We ran r2SCAN, of the electrons alone, at long wavelengths on Sr2BiTaO6 (C2/m) and found that its real part of the refractive index is 2.240 and its Δn is 0.034. When TlHCO2 (C2/c) is calculated with r2SCAN, of the electrons alone, at long wavelengths, the real part of the refractive index is 1.760 and the Δn is 0.197. We ran r2SCAN, of the electrons alone, at long wavelengths on K2AuNbO4 (Amm2) and found that its real part of the refractive index is 2.202 and its Δn is 0.340. When Nd6Ti8O25 (C2/c) is calculated with r2SCAN, of the electrons alone, at long wavelengths, the real part of the refractive index is 2.320 and the Δn is 0.012. We ran r2SCAN, of the electrons alone, at long wavelengths on Li3Sc(BO3)2 (P21/c) and found that its real part of the refractive index is 1.715 and its Δn is 0.069. Measurements on LiCl (Fm-3m) find a refractive index of 1.662 (at 589 nm, 298 K). We ran r2SCAN, of the electrons alone, at long wavelengths on wurtzite lithium chloride and found that its real part of the refractive index is 1.546 and its Δn is 0.008. When Li2PoF6 (P-31m) is calculated with r2SCAN, of the electrons alone, at long wavelengths, the real part of the refractive index is 1.598 and the Δn is 0.003. We ran r2SCAN, of the electrons alone, at long wavelengths on KScO2 (R-3m) and found that its real part of the refractive index is 1.898 and its Δn is 0.168. When Ca3Ga2Ti3O12 (Ia-3d) is calculated with r2SCAN, of the electrons alone, at long wavelengths, the real part of the refractive index is 1.965 and the Δn is 0.000. We ran r2SCAN, of the electrons alone, at long wavelengths on CaMg2GaN3 (R3m) and found that its real part of the refractive index is 2.374 and its Δn is 0.009. We ran r2SCAN, of the electrons alone on ordered K0.5Na0.5AgCl2 (Cmmm) and found that its real part of the refractive index is 1.841 and its Δn is 0.011. We ran r2SCAN, of the electrons alone, at long wavelengths on BiMg2O2(PO4) (Pnma) and found that its real part of the refractive index is 1.821 and its Δn is 0.132. When CsVN2 (Fd-3m) is calculated with r2SCAN, of the electrons alone, at long wavelengths, the real part of the refractive index is 3.600 and the Δn is 0.000. When CsZn4P3 (P4/mmm) is calculated with r2SCAN, of the electrons alone, at long wavelengths, the real part of the refractive index is 2.930 and the Δn is 0.558. We ran r2SCAN, of the electrons alone, at long wavelengths on Fr2YAcS4 (P-3m1) and found that its real part of the refractive index is 2.119 and its Δn is 0.089. When Mg3GaN3 (R3m) is calculated with r2SCAN, of the electrons alone, at long wavelengths, the real part of the refractive index is 2.268 and the Δn is 0.035. We ran r2SCAN, of the electrons alone, at long wavelengths on Na2Sr2Ti4VSi2O16(PO4) (Pc) and found that its real part of the refractive index is 1.871 and its Δn is 0.083. When BeCN2 (Pc) is calculated with r2SCAN, of the electrons alone, the real part of the refractive index is 2.065 and the Δn is 0.688. Measurements on LaP3O9 (amorphous) find a refractive index of 1.6 (at 546.06 nm, melt-quenched glass). When lanthanum metaphosphate (P21/c) is calculated with r2SCAN, of the electrons alone, at long wavelengths, the real part of the refractive index is 1.632 and the Δn is 0.054. We ran r2SCAN, of the electrons alone, at long wavelengths on Bi4Re2O13 (P21) and found that its real part of the refractive index is 2.035 and its Δn is 0.053. We ran r2SCAN, of the electrons alone, at long wavelengths on orthorhombic lanthanum tantalate and found that its real part of the refractive index is 2.166 and its Δn is 0.066. Measurements on KH2F3 (phase not stated) find a refractive index of 1.311 (at 589 nm, middle principal value). We ran r2SCAN, of the electrons alone, at long wavelengths on KH2F3 (Immm) and found that its real part of the refractive index is 1.286 and its Δn is 0.080. We ran r2SCAN, of the electrons alone, at long wavelengths on AgPbMgF5 (Pbcn) and found that its real part of the refractive index is 1.757 and its Δn is 0.048. We ran r2SCAN, of the electrons alone, at long wavelengths on CaMoN2 (P63/mmc) and found that its real part of the refractive index is 3.620 and its Δn is 1.153. We ran r2SCAN, of the electrons alone, at long wavelengths on 2H-LiNbS2 (P63/mmc) and found that its real part of the refractive index is 3.403 and its Δn is 1.243. We ran r2SCAN, of the electrons alone, at long wavelengths on K2LiGaF6 (Fm-3m) and found that its real part of the refractive index is 1.450 and its Δn is 0.000. We ran r2SCAN, of the electrons alone, at long wavelengths on SmBiV2O8 (I-4) and found that its real part of the refractive index is 2.343 and its Δn is 0.143. When ordered Rb0.5Na0.5TaO3 (Pmm2) is calculated with PBEsol, of the electrons alone, the real part of the refractive index is 2.314 and the Δn is 0.029. When KNbWO6 (Ima2) is calculated with r2SCAN, of the electrons alone, at long wavelengths, the real part of the refractive index is 2.069 and the Δn is 0.168. We ran r2SCAN, of the electrons alone, at long wavelengths on Cs2LiYF6 (Fm-3m) and found that its real part of the refractive index is 1.526 and its Δn is 0.000. In experiments on CaP2O6 (tetragonal), the refractive index is 1.588 (anisotropic crystal). We ran r2SCAN, of the electrons alone, at long wavelengths on calcium metaphosphate (C2/m) and found that its real part of the refractive index is 1.513 and its Δn is 0.052. When CuZn(CN)3 (Ima2) is calculated with r2SCAN, of the electrons alone, at long wavelengths, the real part of the refractive index is 1.492 and the Δn is 0.163.